First-principles data

- amorphous InGaZnO4, O atom (of a hydroxyl; neighbours Ga at 1.95 Å (which has 4 O), In at 2.24 Å (6 O), In at 2.57 Å (5 O); H at 0.969 Å; 0.97 Å from the defect) at interstitial H (charge +1; as a hydroxyl; nearest metals Ga at 2.5 Å, In at 2.6 Å, In at 2.8 Å, Zn at 2.8 Å and Ga at 2.8 Å): r²SCAN with half a core hole (remark: such values missed their lab check; a learned potential made the glass) shift of the onset of the O K-edge absorption (relative to the same atom without the defect) 2.27 eV, shift of the centroid of the O K-edge absorption (relative to the same atom without the defect) 1.25 eV
- reaction Al(hfac)I2* → Al(hfac)I* + I* on Al-terminated θ-CuAl2(001), hfac: hexafluoroacetylacetonate: harmonic transition-state theory on r²SCAN+rVV10//rev-vdW-DF2 (remark: the same calculation in rev-vdW-DF2 missed its lab check on barriers; an adsorbate has partly split; an earlier saddle may be higher) log10 of the forward rate constant in s⁻¹ (200 °C) 13.0, log10 of the forward rate constant in s⁻¹ (300 °C) 12.9, log10 of the forward rate constant in s⁻¹ (400 °C) 12.8
- SiH$_3$* dissociation to SiH$_2$* + H* at the (10-11) surface of ruthenium: harmonic transition-state theory on r²SCAN+rVV10//rev-vdW-DF2 (remark: the same calculation in rev-vdW-DF2 missed its lab check on barriers) log10 of the backward rate constant in s⁻¹ (300 °C, per site at unit coverages) 10.1
- Mg-doped wurtzite ZnO with Mg on 16.7% of cation sites, (0001) thin film under -2% biaxial strain, one quasirandom Zn$_{40}$Mg$_8$O$_{48}$ supercell, monodomain state: r²SCAN+rVV10 (remark: not checked against measurements) piezoelectric constant e33 1.12 C/m², piezoelectric constant e31 -0.77 C/m², piezoelectric constant e15 -0.60 C/m², piezoelectric constant e31,f of a clamped film -1.30 C/m²
- the gas-phase ion-pair formation e⁻ + Ni(CO)(N2) → Ni(CO)⁻ + N2⁺ + e⁻: ωB97M-V//ωB97X-D3(BJ) (remark: not checked against measurements; unsure, as CCSD(T) disagrees) thermochemical threshold energy at 0 K 16.60 eV
- antipolar orthorhombic (Pbca) ZrO$_2$ doped with 6.25 cat.% La, charge-compensated by oxygen vacancies on 1.56% of the O sites, zero external stress, random alloy modelled by one Zr$_{30}$La$_2$O$_{63}$ SQS: r²SCAN+rVV10 volume per cation site 34.31 Å³
- L12 TiPd$_3$ (space group Pm-3m, no. 221): PBEsol + Boltzmann transport with electron-phonon scattering (remark: the same calculation in r2SCAN missed its lab check) phonon-limited resistivity at 295 K 11.5 μΩ cm, electron mean free path at 295 K, as ρλ over the phonon-limited resistivity 28.1 nm
- methylated a-SiO$_2$ representing SiOCH, with surface densities of 2.8 nm⁻² for Si-CH$_3$ and 1.4 nm⁻² for OH, reaction [C2H3O2]* + Ta(NMe2)5 → NMe2* + [C2H3O2]Ta(NMe2)4 (Ta(NMe2)5 = pentakis(dimethylamido)tantalum) at a full inhibitor layer of acetic acid (bound by AcOH + OH* → C2H3O2* + H2O; 0.7 per nm²), 1.45 nm² periodic slab, gas held at 10 Pa: transition-state theory on optB88-vdW//r²SCAN+rVV10 (remark: not checked against measurements; one patch of a glass that a learned potential made; the slab may have a lower form; with estimated vibrations) log10 of the rate constant of the reaction from the adsorbed state in s⁻¹ (250 °C) -5.9